Computed values

formula; symmetry; theory; static permittivity
ordered GaSe0.5S0.5; Pmn21; PBE; 12.4